Simulation summary

LaNbO4 (P2/c, #13), (010) surface, 5.7-Å-thick slab by HSE06 => ionization potential 7.76 eV
BaPtTe (P63/mmc, #194), (11-20) surface, 6.9-Å-thick slab by PBEsol => ionization potential 3.69 eV
Bi2Ge2O7 (C2/m, #12), (110) surface, 11.3-Å-thick slab by PBEsol => ionization potential 6.20 eV
CsO3Cl (R3m), (11-20) surface, 6.3 Å film by PBEsol => ionization potential 6.42 eV
NaGeBiTe3 (P3m1, #156), (11-20) surface, 4.3-Å-thick slab by HSE06 => ionization potential 4.96 eV
SnHgS2 (R-3m, #166), (11-20) surface, 5.4-Å-thick slab by PBEsol => ionization potential 5.47 eV
ordered Sn0.5Ge0.25Si0.25 (Pm, #6), (010) surface, d_slab = 10.6 Å, hydrogen termination by r2SCAN => ionization potential 4.71 eV
Ba6PtS5 (C2/m, #12), (010) surface, 13.4-Å-thick slab by r2SCAN => ionization potential 4.08 eV
Cu2SiSeTe2 (Cmc21, #36), (100) surface, 12.2-Å-thick slab by HLE17 => ionization potential 5.90 eV
Na3CoO2 (P42/mnm), (100) surface, 4.6 Å film by HISS => ionization potential 3.56 eV
ordered MoSe1.8Te0.2 (Cm, #8), isolated sheet, 2L by HSE06+D3(BJ) (remark: doubtful) => ionization potential 5.72 eV
Na2CrO4 (I-42m, #121), (100) surface, 11.0-Å-thick slab by HSE06 => ionization potential 7.70 eV
UB2O6, isolated sheet by N12 => ionization potential 8.01 eV
ordered Hg0.5Zn0.5S0.5Se0.5 (R3m, #160), (11-20) surface, 6.0-Å-thick slab by PBEsol => ionization potential 5.68 eV
CuCo2As2O8 (P-1), (001) surface, 12.4 Å film by r2SCAN+rVV10 => ionization potential 6.46 eV
Ge6SnSe8, neutral Ge vacancy (VGe) in a sheet, cell size N_atoms = 30 by HISS => ionization potential 6.00 eV
ordered Cd0.2Hg0.8Te (Imm2, #44), (100) surface, 9.2-Å-thick slab by PBEsol => ionization potential 4.95 eV
ordered In0.5GaAl0.5O3 (C2/c, #15), (001) surface, 10.4-Å-thick slab by HISS => ionization potential 8.34 eV
cubic Rb3Bi, (110) surface, 6.3-Å-thick slab by MS-PBEl => ionization potential 1.94 eV
AgSbTe2 (Fd-3m, #227), (110) surface, 12.0-Å-thick slab by r2SCAN => ionization potential 4.39 eV
FeMoO4Cl (P4/nmm), sheet, 1 layer by HSE06 (remark: not the ground state) => ionization potential 9.17 eV
ordered Cd0.2Zn0.8S0.4Se0.6 (R3m, #160), (11-20) surface, 7.9-Å-thick slab by optB86b-vdW => ionization potential 5.96 eV
Li3UO4 (I4/mmm, #139), (100) surface, 4.4-Å-thick slab by HSE06 => ionization potential 4.38 eV
Bi5SbSe3Te6, isolated sheet by HSE06 (remark: doubtful) => ionization potential 5.81 eV
HgGa4Sb4Te (R3m), (11-20) surface, 6.5 Å film by optPBE-vdW => ionization potential 4.88 eV
AgCuO2 (P21/c, #14), (010) surface, 6.5-Å-thick slab by PBEsol => ionization potential 5.42 eV
SrNiTeO6 (P312, #149), (11-20) surface, 7.5-Å-thick slab by SCAN+rVV10 (remark: doubtful: the cells may be in different spin or electronic states, so their differences needn't come from the stated change) => ionization potential 6.40 eV
RbAgS3, (001) thin film, around 10 Å in thickness, indices relative to the ordered structure's axes by LDA => ionization potential 4.77 eV
PtSiS, (100) thin film, roughly 9 Å in thickness, outermost S sites occupied by O by N12-SX => ionization potential 5.43 eV
BaAl2Ti2O8 (P-3), (10-11) surface, 4.1 Å film by HSE06 => ionization potential 7.47 eV
K2OsO2Cl4 (I4/mmm, #139), (101) surface, 5.4-Å-thick slab by LDA => ionization potential 6.07 eV
Cs3H2F (Immm, #71), (001) surface, 19.6-Å-thick slab by HISS+SOC => ionization potential 3.89 eV